Cu2HgGeS2Te2 (space group Fmm2, orthorhombic) by DFT-LDA => E_form -0.2 eV atom⁻¹
SrMgZn2 (space group Amm2, orthorhombic) by MACE-MPA-0 (machine-learned potential) => E_form -0.1 eV atom⁻¹
Ce2O2Se (space group P-3m1) by r2SCAN meta-GGA => E_form -3.3 eV atom⁻¹
In2GaBP3Sb (space group Amm2) by r2SCAN+SOC => E_form -0.1 eV atom⁻¹
CaNiIn2 (space group Cmcm) by r2SCAN meta-GGA => E_form -0.4 eV atom⁻¹
Al3PAsSb (space group Cm, monoclinic) by r2SCAN meta-GGA => E_form -0.5 eV atom⁻¹
Sr2AuP (space group R-3m, rhombohedral) by AM05 (remark: doubtful: it includes the strain energy of another functional's geometry) => E_form -0.8 eV atom⁻¹
RhAg2Zn4 (space group I4/mmm, tetragonal) by PET-OMat-S (machine-learned potential) => E_form -0.2 eV atom⁻¹
SiC3 (space group P31m, trigonal) by PET-OMAD-S (machine-learned potential) => E_form 0.3 eV atom⁻¹
K4CdBi2 (space group R-3m, rhombohedral) by PET-OMAD-S (machine-learned potential) => E_form -0.4 eV atom⁻¹
RhAl2In (space group I-4m2, tetragonal) by vdW-DF2 => E_form -0.1 eV atom⁻¹
MoV2N (space group P4/nmm, tetragonal) by AM05 (remark: doubtful: it includes the strain energy of another functional's geometry) => E_form -0.5 eV atom⁻¹